Calculated properties

At the DFT-HSE06 level, Li substituting for Ag in Ta8Ag (I4/mmm) (1 in 5) shows a density of states within about 0.4 eV of the Fermi level of 0.708 states/eV per atom.

According to EAM (force field), the (100) surface of CoPt4Ni4 (I4/mmm) (11.9 Å film) has a surface energy of 2.77 J/m2.

According to DFT-r2SCAN, Ta2CrRu (Fm-3m) has a density of states within about 0.4 eV of the Fermi level of 0.313 states/eV per atom.

According to DFT-r2SCAN, InCaGe (P63/mmc) has a density of states within about 0.4 eV of the Fermi level of 0.186 states/eV per atom.

According to r²SCAN+rVV10, the point defect As_S (next to 4 Zn) in Zn4Mg3S2Se5 (R3m) (on 1 of 6 sublattice sites) (remark: doubtful: it includes the strain energy of another functional's geometry) has a substitution energy of 2.56 eV.

At the MACE-MPA-0 (machine-learned potential) level, Cu substituting for Fe in Sc3Fe2Co7 (R-3m) (1 in 6) shows a substitution energy of 0.22 eV.

According to DFT-r2SCAN, Ti substituting for Bi in LaIn2BiTe4 (P2/m) (1 in 4) has a substitution energy of -1.03 eV.

At the DFT-r2SCAN level, the point defect v_Nb^0 (site 4 of 5) in InPd3Nb12 (Pmmm) (32-atom simulation cell, with respect to the elemental phases) shows a formation energy of 2.40 eV.

According to DFT-r2SCAN, Au2Pd3Ca (R-3m) has a lattice constant a of 5.825 Å, a lattice constant c of 21.24 Å, a density of 12.02 g/cm³, a mean distance to the nearest neighbour of 2.834 Å and a shortest distance between two atoms of 2.816 Å.

At the DFT-r2SCAN level, the point defect Sb_As in rock salt neptunium monoarsenide (on 1 of 16 sublattice sites) shows a density of states within about 0.4 eV of the Fermi level of 1.035 states/eV per atom, a spin polarisation near the Fermi level of 85.93 %, a net spin moment of the cell of 62.92 μB and a largest spin moment on one atom of 3.699 μB.

According to BEEF-vdW, a neutral Y vacancy (3-fold site) in Y5Ir2Sb (Fmmm) (32-atom cell, from the pure elements) (remark: doubtful: it includes the strain energy of another functional's geometry) has a formation energy of 2.46 eV.

According to DFT-PBEsol, the point defect Ba_Rb in Tl2LaRbBr6 (R3) (on 1 of 4 sublattice sites) has a calculated widest gap near the Fermi level of 3.619 eV and a calculated gap between filled and empty levels of 0.000 eV.

At the DFT-r2SCAN level, the point defect v_Te^0 (site 4 of 8) in Zn7CdTe8 (P3m1) (cell size N_atoms = 48) shows a calculated widest gap near the Fermi level of 1.481 eV and a calculated gap between filled and empty levels of 1.481 eV.

According to r²SCAN+D3(BJ), HfSeTe (Pm) has a volume of 28.4 Å³/atom.

According to HSE12, the (110) surface of MoPAs (C2/m) (11.8 Å film) (remark: doubtful: it includes the strain energy of another functional's geometry) has a surface energy of 1.53 J/m2.

At the DFT-r2SCAN level, a neutral Te-on-Sc antisite (site 1 of 3) in Sc5AsTe5 (C2/m) (33-atom cell) shows a density of states within about 0.4 eV of the Fermi level of 0.312 states/eV per atom.